First-principles data

According to r2SCAN, the As_Se defect (site 5 of 6) in MgCdSe2 [P3m1, No. 156] (on 1 of 24 sublattice sites) has a lattice constant a of 4.276 Å, a lattice constant c of 20.97 Å, a mean distance from the doped site to its 4 nearest neighbours of 2.618 Å and a change in volume per atom of 0.275 %. According to vdW-DF2, PbSnSSe (010) [Cm, No. 8] (t_film = 6.3 Å) has a theoretical smallest direct gap of 0.887 eV.